First-principles data

Si₅C₃ (P3m1, trigonal) by TPSS → density of states within about 0.4 eV of the Fermi level 0.172 states/eV per atom
trirutile cobalt antimonate, (100) slab, 4.7 Å film by PBEsol → surface energy 1.25 J/m2